Simulation summary

formula  case  functional  remark  result
bare Cu(111)  reaction [C3H7O]* + Ru(EtCp)2 → EtCp* + [C3H7O]Ru(EtCp) (Ru(EtCp)2 = bis(ethylcyclopentadienyl)ruthenium) at a full inhibitor layer of isopropanol (bound by iPrOH → C3H7O* + ½ H2; 3.4 per nm²), 1.48 nm² cell, gas at 10 Pa  transition-state theory on rev-vdW-DF2//r2SCAN+rVV10  not checked against measurements; a lower path may exist; an inhibitor lifts off the surface, over an unknown barrier; from a constrained structure, not a true saddle; includes a rearrangement of the surface; the products lie above the transition state; the top may be a constrained point on the way into the layer; with estimated vibrations  log10 of the rate constant of the reaction from the adsorbed state in s⁻¹ (250 °C) -7.1
clean (100) surface of TiN  Mo(CO)6 adsorbed on a full inhibitor layer of (dimethylamino)dimethyl(octyl)silane (bound by SiMe2(nOct)(NMe2) → SiC12H28N* + ½ H2; 1.1 per nm²), less one molecule per cell,, 1.78 nm² cell  transition-state theory on rev-vdW-DF2//r2SCAN+rVV10  not checked against measurements; its electronic state is in doubt; with estimated vibrations  Arrhenius activation energy of molecular desorption (250 °C) 1.27 eV; log10 of the rate constant of molecular desorption in s⁻¹ (150 °C) 3.8; log10 of the rate constant of molecular desorption in s⁻¹ (250 °C) 6.7; log10 of the rate constant of molecular desorption in s⁻¹ (350 °C) 8.6
amorphous SiO2 with 4.1 OH per nm²  GaCl3 adsorbed on a full inhibitor layer of (dimethylamino)trimethylsilane (bound by SiMe3(NMe2) + H* → SiC3H9* + C2H7N; 2.8 per nm²), 1.45 nm² cell  HSE06-D3(BJ)//r2SCAN+rVV10  not checked against measurements; one patch of a glass that a learned potential made; the slab has a lower form  molecular adsorption energy (negative if bound) -0.76 eV
bare ruthenium(0001)  reaction [C7H5O2]* + Ru(tmm)(CO)3 → [C7H5O2]Ru(tmm)(CO)2* + CO (Ru(tmm)(CO)3 = tricarbonyl(trimethylenemethane)ruthenium) at a full inhibitor layer of benzoic acid (bound by PhCOOH → C7H5O2* + ½ H2; 1.9 per nm²), 1.57 nm² cell, gas at 10 Pa  transition-state theory on r2SCAN+rVV10  not checked against measurements; an unconfirmed saddle; with estimated vibrations  log10 of the prefactor of the reaction from the adsorbed state in s⁻¹ (250 °C) 12.5; log10 of the rate constant of the reaction from the adsorbed state in s⁻¹ (250 °C) -4.7